First-principles data

formula, space group, system, method, remark, result
Sc4TaP5, No. 71, -, vdW-DF2, -, calculated electronic band gap 0.00 eV
Zn2Sn2NAs3, No. 5, "arsenic-site silicon (site 1 of 2), substitution level 1/12", GGA-PBEsol, "doubtful: the moment doesn't fit the electron count, so bands are partly filled on this k-mesh", net magnetic moment of the simulation cell (spin only) 0.571 μ_B; maximum atom-resolved spin moment 0.124 μ_B